First-principles data

According to PBE0-D3(BJ)/SMD//B3LYP-D4, the aqueous cleavage of the Si-N bond of Si(NHSiH3)2F-NHSiH3 (a cluster model of silicon nitride) by water (helped by NH4⁺) (1 M etchant, 3 more waters treated explicitly, associative channel) (remark: this method missed its lab check) has a Gibbs energy of the fifth intermediate relative to the separated reactants (adduct, 25 °C) of 20.6 kJ/mol, a Gibbs energy of the fourth transition state relative to the separated reactants (Si-N breaks, 25 °C) of 25.1 kJ/mol and a Gibbs energy of the product complex relative to the separated reactants (25 °C) of -10.2 kJ/mol.
At the ωB97M-V/C-PCM//B3LYP-D4 level, acid hydrolysis of the Si–N bond in the silicon nitride cluster model Si(NH2)2F-NH2 by H3O⁺ in aqueous solution (1 M etchant, 3 more waters treated explicitly, associative channel) (remark: this method missed its lab check) shows a Gibbs energy of the fifth intermediate relative to the separated reactants (adduct, 25 °C) of -49.5 kJ/mol, a Gibbs energy of the fifth transition state relative to the separated reactants (3 H transfers, 25 °C) of -35.0 kJ/mol, a Gibbs energy of the sixth intermediate relative to the separated reactants (adduct, 25 °C) of -129.7 kJ/mol, a Gibbs energy of the sixth transition state relative to the separated reactants (Si-N breaks, 25 °C) of -91.1 kJ/mol and a Gibbs energy of the product complex relative to the separated reactants (25 °C) of -129.2 kJ/mol.